A neutral oxygen vacancy (3-fold site) in a sheet of Ag1 O3 Se1 (20-atom cell) was studied in hybrid DFT (HSE06) (remark: doubtful), where its electron work function equals 6.4 eV. Ag8Ge in I4/mmm was studied in PET-OMat-S (machine-learned potential), where its lowest optical-branch frequency at the BZ center (negative for an imaginary mode) equals 70.85 cm^-1. Within DFT-PBEsol, Al4 Cu3 La2 Pt1 in C222, #21 is found to have a DOS within ~0.4 eV of E_F of 0.653 states/eV per atom. Within HISS, Cu5 Ni2 Pt1(100) in I4/mmm, #139 (3.6 Å film) is found to have a total magnetic moment per atom of 0.2 μ_B/atom.